Calculated properties

| Formula | Case | Functional | Remark | Result |
|---|---|---|---|---|
| zinc blende GaN with Zn on 8.33% of the cation sites and O on 8.33% of the anion sites | stress-free, one quasi-random Ga44Zn4N44O4 cell | DFT (PBEsol) | the same calculation in HSE06 missed its lab check | computed E$_{gap}$ (counting any defect levels) 1.5 eV |
| polar o-ZrO$_2$ with 12.5% of the cations replaced by Cr and 3.12% of the O sites left vacant as compensation | stress-free boundary conditions, one quasirandom Zr$_{28}$Cr$_4$O$_{62}$ simulation cell, whole-cell polarization switching that swaps polar and spacer layers | HSE06 on r²SCAN+rVV10 geometries | - | computed E$_{gap}$ (at the transition state) 3.4 eV |
| Ba-doped monoclinic HfO$_2$ (P21/c) with Ba on 3.12% of cation sites and charge-compensating vacancies on 1.56% of O sites | epitaxially strained to the (111) plane of the polar phase at -2% biaxial strain, in its own lowest-energy orientation, single Hf$_{31}$BaO$_{63}$ SQS | HSE06 on r²SCAN+rVV10 geometries | not checked against measurements; the monoclinic phase is strongly distorted | computed E$_{gap}$ (counting any defect levels) 5.8 eV |
| B3-type ZnO with Ca at 4.17% cation-site occupancy | fully relaxed, single Zn$_{46}$Ca$_2$O$_{48}$ SQS | HSE06 on r²SCAN+rVV10 geometries | this method missed its lab check | computed E$_{gap}$ (counting any defect levels) 2.5 eV |
| tetragonal (P42/nmc) ZrO$_2$:Er with Er at a cation-site fraction of 6.25% and compensating V_O at an O-site fraction of 1.56% | epitaxially strained to the (001) plane of the polar phase at +2% biaxial strain, in its own lowest-energy orientation, single Zr$_{30}$Er$_2$O$_{63}$ SQS | DFT-LDA | not checked against measurements; the tetragonal cell is distorted, and is tetragonal only on average; 4f levels left out | computed E$_{gap}$ (counting any defect levels) 3.9 eV |
| rutile TiO$_2$/HfO$_2$ (001) superlattice | 1 and 3 cation planes in turn, stress-free, space group Cmmm | HSE06 on r²SCAN+rVV10 geometries | not checked against measurements | computed E$_{gap}$ 4.3 eV |
| tetragonal (P42/nmc) HfO$_2$:Al with Al at a cation-site fraction of 12.5% and compensating V_O at an O-site fraction of 3.12% | epitaxially strained to the (111) plane of the polar phase at +2% biaxial strain, in its own lowest-energy orientation, single Hf$_{28}$Al$_4$O$_{62}$ SQS | HSE06 on r²SCAN+rVV10 geometries | not checked against measurements; the tetragonal cell is distorted, and is tetragonal only on average | computed E$_{gap}$ (counting any defect levels) 6.0 eV |
| wurtzite AlN with Li on 4.17% of the cation sites and Ti on 8.33% of the cation sites | stress-free, one quasi-random Al42Ti4Li2N48 cell | HSE06 hybrid DFT | this method missed its lab check | computed E$_{gap}$ (counting any defect levels) 3.5 eV |
| rs-AlN with 8.33 cation% Nd | fully relaxed, single Al$_{44}$Nd$_4$N$_{48}$ SQS | r2SCAN meta-GGA | the same calculation in HSE06 missed its lab check; 4f levels left out | computed E$_{gap}$ (counting any defect levels) 2.8 eV |
| polar orthorhombic (Pca21) Hf0.5Zr0.5O2 with Ge on 6.25% of the cation sites | (111) film at +2% biaxial strain, one quasi-random Hf15Zr15Ge2O64 cell, uniform polarization reversal through the tetragonal structure | HSE06 on r²SCAN+rVV10 geometries | the tetragonal structure is distorted | computed E$_{gap}$ (at the transition state) 5.7 eV |
| monoclinic (P21/c) Hf0.5Zr0.5O2 with N on 3.12% of the anion sites and compensating vacancies on 1.56% of the O sites | stress-free, one quasi-random Hf16Zr16O61N2 cell | HSE06 hybrid DFT | not checked against measurements | computed E$_{gap}$ (counting any defect levels) 5.0 eV |
| wurtzite Al0.67Sc0.33N with Mg on 8.33% of the cation sites and O on 8.33% of the anion sites | stress-free, one quasi-random Al28Sc16Mg4N44O4 cell, uniform polarization reversal through the layered hexagonal structure | HSE06 on r²SCAN+rVV10 geometries | - | computed E$_{gap}$ (at the transition state) 3.1 eV |
| polar orthorhombic (Pca21) ZrO2 with La on 3.12% of the cation sites and Cl on 1.56% of the anion sites | stress-free, one quasi-random Zr31LaO63Cl cell | DFT (PBEsol) | not checked against measurements | computed E$_{gap}$ (counting any defect levels) 3.7 eV |
| polar orthorhombic (Pca21) HfO2 with Ti on 12.5% of the cation sites | (001) film at +2% biaxial strain, one quasi-random Hf28Ti4O64 cell | HSE06 on r²SCAN+rVV10 geometries | not checked against measurements | computed E$_{gap}$ (counting any defect levels) 4.6 eV |
| 8-formula-unit perovskite SrTiO$_3$ cell containing 1 In in place of Ti and 1 H on interstitial sites | energetically preferred among sampled configurations, mechanically free, P1 structure | DFT-LDA | not checked against measurements | computed E$_{gap}$ 2.0 eV |
| wurtzite AlN with Zn on 33.3% of the cation sites and Ta on 16.7% of the cation sites | stress-free, one quasi-random Al24Zn16Ta8N48 cell | HSE06 on r²SCAN+rVV10 geometries | this method missed its lab check | computed E$_{gap}$ (counting any defect levels) 2.2 eV |